First-principles data

Q: What does r2SCAN meta-GGA give for the (101) surface plane of ZnInAlS$_{4}$ in No. 82 (remark: may be polar)?
A: The surface energy per unit area is 0.56 J/m².

Task: estimate the r2SCAN meta-GGA result for the (011) surface plane of ZrTi$_{2}$N$_{4}$ in No. 63.
Answer: surface energy per unit area 1.91 J/m²

Task: estimate the r2SCAN meta-GGA result for the (331) surface plane of HfCu$_{4}$Cd in No. 216.
Answer: surface energy per unit area 1.95 J/m²

Task: estimate the r2SCAN meta-GGA result for the (100) surface plane of Sr$_{5}$Bi$_{2}$O$_{2}$ in No. 46.
Answer: surface energy per unit area 0.53 J/m²

Q: What does r2SCAN meta-GGA give for the (101) surface plane of V-phase Nb$_{4}$Ni$_{4}$Si$_{7}$ (no spin)?
A: The surface energy per unit area is 2.09 J/m².

Q: What does r2SCAN meta-GGA give for the (10-12) surface of Zr2TiC3 in P-3m1?
A: The surface energy per unit area is 1.67 J/m².

Q: What does r²SCAN+rVV10 give for the (150) surface plane of BaSrMgP$_{2}$ in No. 36?
A: The surface energy per unit area is 0.82 J/m².

Task: estimate the r2SCAN meta-GGA result for the (31-2) surface plane of Sr$_{2}$Ag$_{3}$In in No. 8.
Answer: surface energy per unit area 0.63 J/m²

Q: What does DFT (PBEsol) give for the (110) surface of La3TiO in Pm-3m (remark: perhaps lowered by a distortion)?
A: The surface energy per unit area is 1.08 J/m².

Q: What does r²SCAN+rVV10 give for the (110) surface plane of chalcopyrite copper gallium sulfide in No. 122?
A: The surface energy per unit area is 0.70 J/m².

Task: estimate the r2SCAN meta-GGA result for the (107) surface plane of Ta$_{8}$B$_{11}$ in No. 44.
Answer: surface energy per unit area 3.10 J/m²

Task: estimate the r2SCAN meta-GGA result for the (112) surface plane of Pt$_{5}$InP in No. 123.
Answer: surface energy per unit area 1.43 J/m²

Q: What does r2SCAN meta-GGA give for the (213) surface plane of Ni$_{2}$MnGa in No. 139?
A: The surface energy per unit area is 1.92 J/m².

Q: What does r2SCAN meta-GGA give for the (010) surface plane of MgZrNb$_{2}$O$_{8}$ in No. 3 (remark: may be polar)?
A: The surface energy per unit area is 1.42 J/m².

Task: estimate the r²SCAN+rVV10 result for the (111) surface plane of alpha-cadmium chromate (no spin).
Answer: surface energy per unit area 0.71 J/m²

Q: What does r2SCAN meta-GGA give for the (112) surface of Y4Al4O11 in P1 (remark: may be polar)?
A: The surface energy per unit area is 1.57 J/m².